Simulation summary

Q: What does r2SCAN+rVV10 give for the AgMg₂InSe₄(120) surface (space group Pmn2₁, #31)?
A: The surface energy is 0.5 J/m².

Q: What does r2SCAN+U give for the (101̄) face of Mn₁₆Si₁₅O₄₅(CO₃) (space group P1, #1)?
A: The surface energy is 0.9 J/m².

Task: estimate the DFT-r2SCAN result for the Zr₂Co₁₇(101̄0) surface (space group R3̄m, #166).
Answer: surface energy 2.4 J/m²

Q: What does r2SCAN+rVV10 give for the PbIn₂S₄(100) surface (space group Pnma, #62)?
A: The surface energy is 0.6 J/m².

Q: What does DFT-r2SCAN give for the LiY₄Zn₃(116) surface (space group I4/mmm, #139)?
A: The surface energy is 1.1 J/m².

Q: What does r2SCAN+rVV10 give for the ErTl₇(112) surface (space group P4/mmm, #123)?
A: The surface energy is 0.6 J/m².

Q: What does r2SCAN+rVV10 give for the ZnBeTe₂(102) surface (space group I4̄2d, #122)?
A: The surface energy is 0.5 J/m².

Q: What does DFT-PBEsol give for the (11-20) surface of La7GaTi8Sb8O48 (space group P312)?
A: The surface energy is 1.5 J/m².